First-principles data

## amorphous Si3N4 with surface densities of 4.3 NH2 and 4.3 NH per nm², H2 adsorbed on a full inhibitor layer of HCOOH (bound by HCOOH + NH2* → CHO2* + NH3; 4.3 per nm²), simulation cell cross-section 1.16 nm²
transition-state theory on r²SCAN+rVV10 results
remark: this method missed its lab check on layers' densities and losses; one patch of a glass that a learned potential made; the slab has a lower form
Arrhenius activation energy of molecular desorption at 250 °C: 0.01 eV
log10(A_des / s⁻¹) for molecular desorption at 250 °C: 13.1
base-10 logarithm of the rate constant for desorption of the intact molecule in s⁻¹ at 250 °C: 13.0
base-10 logarithm of the rate constant for desorption of the intact molecule in s⁻¹ at 350 °C: 13.0
base-10 logarithm of the rate constant for desorption of the intact molecule in s⁻¹ at 450 °C: 13.0

## Cl-substituted monolayer MoS2 with 2.9 S atoms per nm² replaced, removal of one surface atom as SCl2(g), 1.40 nm^2 surface supercell
HSE06//r²SCAN+rVV10 results
remark: not checked against measurements; an upper bound
removal energy of the most easily removed site found, with surface species providing any ligands: 5.65 eV

## OH adsorbed on monolayer WSe2 (freestanding), adsorbed without dissociation, 0.66/nm²
rev-vdW-DF2//r²SCAN+rVV10 results
remark: not checked against measurements
E_slab+ads − E_slab − E_ads,free: -0.81 eV

## bilayer of α-In2Se3-type In2S3 (fourfold side down) in AbBcA CbBaC stacking, site letters run upward through the stack, cations lowercase and anions uppercase
rev-vdW-DF2 results
remark: not checked against measurements; rough, as the gap is nearly or fully closed; a layer's own planes slip at some shifts, so it may keep its form only by symmetry
calculated VBM–CBM gap: 0.00 eV

## hexagonal tungsten carbide (WC) (space group P-6m2), free-standing [10-10] NW (diameter 1.19 nm), 54 atoms per unit cell, composition W27C27
PBEsol on rescaled r²SCAN geometries results
remark: this method missed its lab check on elements' work functions
work function: 4.48 eV

## cyclopentadienyl (Cp) adlayer on Co/Si-terminated CoSi(100), cell cross-section 1.56 nm^2
rev-vdW-DF2 results
remark: lies above a mixture of thinner and denser layers in rev-vdW-DF2
work function at a coverage of 3.2 per nm²: 4.23 eV
q_Bader per adsorbate (average, 3.2 nm⁻²): -0.61 e

## initially clean m-HfO2(-111) after O → 2 Br exchange at 1.5 O sites per nm², 1.31 nm^2 surface supercell
r²SCAN+rVV10 results
back-bond scission count per cell: 0.0

## amorphous In-Ga-Zn oxide (In:Ga:Zn = 2:1:3), Zn atom (neighbours O at 1.89, 1.96 and 1.99 Å; nearest metal In at 2.78 Å; 1.56 Å from the defect) at an O vacancy (charge +1; the missing O was bonded to 1 In and 2 Zn; nearest metals Zn at 1.6 Å, In at 2.0 Å, Zn at 2.5 Å, Zn at 3.3 Å and Zn at 3.4 Å)
HSE06 on r²SCAN geometries results
remark: a learned potential made the glass; the structure isn't a minimum in HSE06; it may ionize in a larger cell; this form is never the stable one in HSE06
N_s↑ − N_s↓ in the atom's PAW sphere: 0.016 electrons
on-site p spin magnetisation within the PAW radius: 0.024 electrons
d spin density integrated over the atom's PAW sphere: 0.016 electrons

## bare GaAs(110) surface, reaction AsH3(g) → AsH2* + H* (dissociative adsorption; AsH2 goes to the Ga atom and H to the As atom) at two bonded surface atoms (bare Ga and bare As), periodic surface cell, 1.35 nm²
rev-vdW-DF2//r²SCAN+rVV10 results
remark: not checked against measurements
adsorption energy prior to reaction, negative for binding: -0.50 eV
reaction energy relative to the separated reactants: -0.57 eV

## surface reaction Me-amd(ads) + NH3(ads) → HMe-amd(ads) + NH2(ads) on Ru(10-15), HMe-amd: N,N'-dimethylacetamidine, Me-amd: N,N'-dimethylacetamidinate
harmonic transition-state theory on rev-vdW-DF2 results
remark: this method missed its lab check on barriers
log10 of the forward rate constant in s⁻¹ at 200 °C, per site at unit coverages: 3.8
log10 of the forward rate constant in s⁻¹ at 300 °C, per site at unit coverages: 5.1
log10 of the forward rate constant in s⁻¹ at 400 °C, per site at unit coverages: 6.0
log10 k_b (s⁻¹ per site, unit coverages) at 300 °C: 5.8

## fcc Ir(111) / 4 atomic planes of CsCl-type RuAl(110) / fcc Ir(111) junction, listed from the bottom up, matched at 15:8:15 surface cells, strained by up to 2.2%, close-packed rows parallel, the two leads twinned
DFT-r2SCAN results
remark: this method missed its lab check; an idealized interface; it has moments that may be an artifact
adhesion strength as work of adhesion, RuAl to overlying Ir: 4.72 J/m2

## second intermediate in the aqueous cleavage of the B-O bond of B(OH)2-OSi(OH)3 (a cluster model of borosilicate glass) by water (helped by NH4⁺), 3 further explicit waters, etchant at 1 mol/L, associative path; at this point: adduct
B3LYP-D4/C-PCM results
interatomic distance r(B-O) for the bond to the departing group: 1.498 Å

## SiO2 on the (0001) and (000-1) surfaces of 4H-SiC, Si atom (bonded to 1 O at 1.62 Å and 3 C at 1.89 to 1.90 Å; 0.7 Å into the 4H-SiC from the interface at the Si face (0001) of 4H-SiC) in a stack
PBEsol ΔSCF on HSE06 geometries results
remark: atoms' shifts narrowly missed their lab check; one small model of the interface; the frozen core made Si's shifts 12% too large in test molecules
silicon 2p binding energy minus its average over the interior of the 4H-SiC: 0.58 eV
initial-state shift of the silicon 2p binding energy from its mean value inside the 4H-SiC: 0.25 eV
core-hole screening contribution to the Si 2p shift with respect to the average line in the interior of the 4H-SiC: 0.33 eV

## isolated neutral Sc–Co diatomic system, in the lowest electronic state located
scalar-relativistic r²SCAN results
E_HOMO at R = 0.5 Å: -3.86 eV
E_HOMO at R = 0.6 Å: -3.13 eV
E_HOMO at R = 0.7 Å: -3.98 eV
E_HOMO at R = 0.8 Å: -4.04 eV
E_HOMO at R = 0.9 Å: -3.90 eV
E_HOMO at R = 1 Å: -3.78 eV

## a free-standing (-111) film of 6 cation layers cut from monoclinic (P21/c) ZrO2, bare, doped with 1 La for Zr and 1 interstitial H per 44 Å² cell, dopants in the middle layers
r²SCAN+rVV10 results
remark: not checked against measurements
ΔE_sol (host + hexagonal La2O3 + H2O → doped host + monoclinic ZrO2): 0.709 eV per La
magnitude of the dopant-induced change in the vacuum potential step across the slab: 0.58 eV

## fluorinated wurtzite ZnO(10-10), with 11.9 F per nm², ligand transfer F* + SiCl3(CH3) → Cl* + SiFCl2(CH3), which hands Cl to a top Zn atom (originally bonded to 4 F and 1 O), 1.34 nm² cell
r²SCAN+rVV10 results
remark: the surface is metastable, as it has a lower form
ZPVE correction to the activation barrier from the adsorbed state: 0.01 eV
zero-point contribution to the energy of the transition state above the separated reactants: 0.02 eV
zero-point energy change upon adsorption prior to reaction: 0.02 eV
zero-point vibrational energy correction to the overall reaction energy, separated reactants to separated products: 0.01 eV

## polar orthorhombic (Pca21) HfO2 with Ce on 6.25% of the cation sites, (111) film at -1% biaxial strain, one quasi-random Hf30Ce2O64 cell
DFT-PBEsol results
remark: not checked against measurements
a lattice parameter: 5.220 Å
lattice parameter b: 5.031 Å
lattice constant c: 5.060 Å

## isolated neutral As–Se diatomic system, lowest-energy state found, zero impact parameter, as a function of c.m. collision energy
scalar-relativistic Hartree-Fock results
remark: not checked against measurements
classical turning point at 1000 eV: 0.603 Å
classical turning point at 3000 eV: 0.4194 Å

## additional antimony atom in the amorphous Zr61Ni39 matrix, initially placed in the largest voids and relaxed, averaged over sites
DFT-r2SCAN results
remark: this method missed its lab check; a learned potential made the glass; single hops understate the barrier to diffusion
smallest single-jump activation barrier: 1.26 eV

## cubic Sc2O3 (space group Ia-3), C interstitial (C_i), in the lowest-energy configuration along its migration path
DFT-HSE06 results
remark: a rival form or path lies close; not checked against measurements
charge-state +4 relaxation volume, Fermi level pinned to the valence band edge: 17.3 Å^3
Ω_rel for q = +4 with E_F at the conduction-band minimum: 22.5 Å^3

## monoclinic hafnium zirconium oxide (HfZrO4) (space group Pc), substitutional Zn impurity at the Hf site (Zn_Hf), polar o-phase, (001) planes stacked Hf/Zr/Hf/Zr, q = -2
DFT-r2SCAN results
Bader atomic charge at a single O site (distance to defect centre: 2.0 Å): -1.30 e
average Bader charge of 2 O atoms 2.1 Å from the defect center: -1.31 e
Bader atomic charge at a single O site (distance to defect centre: 2.2 Å): -1.30 e
Bader atomic charge at a single O site (distance to defect centre: 2.3 Å): -1.31 e
Bader atomic charge at a single O site (distance to defect centre: 2.4 Å): -1.33 e
Bader atomic charge at a single O site (distance to defect centre: 2.6 Å): -1.30 e

## gallium nitride (GaN), complex of the H interstitial and a substitutional Al impurity at the Ga site (H_i–Al_Ga), charge +1, Cs symmetry, local vibrational mode: the highest of 6, mainly a stretch of N-H
RPBE at r²SCAN's lattice results
vibrational frequency in the harmonic approximation: 3516 cm^-1

## amorphous oxide of Ga and Zn in the atomic ratio 1:5, Zn atom (bonded to 4 O; to 3 O without the defect; 2.74 Å from the defect) at an O vacancy holding one H (charge +1; as H on metal; the missing O was bonded to 4 Zn; nearest metals Zn at 1.7 Å, Zn at 2.1 Å, Zn at 2.7 Å, Zn at 2.7 Å and Ga at 3.2 Å)
LAK on r²SCAN geometries results
remark: such values missed their lab check; a learned potential made the glass
nuclear quadrupole coupling constant C_Q of ⁶⁷Zn: -23.9 MHz

## elementary step SiH3N(CH3)2* + * → SiH2N(CH3)2* + H* on Mo3Si(110) with Si termination
optB88-vdW//rev-vdW-DF2 results
remark: not checked against measurements
energy change of the surface reaction, each species adsorbed on its own: 0.26 eV